First-principles data

Task: estimate the LAK on r2SCAN geometries result for an In atom (bonded to 6 O; 2.66 Å from the defect) at interstitial H (charge +1; as a hydroxyl; nearest metals In at 2.5 Å, In at 2.6 Å, In at 2.7 Å, Ga at 2.8 Å and Ga at 2.8 Å) in amorphous In-Ga-O with In:Ga = 1:1 (remark: such values missed their lab check, which had only other elements; a learned potential made the glass; includes a lasting rearrangement of the glass).
Answer: ¹¹⁵In quadrupole coupling C_Q (eQV_zz/h) -148 MHz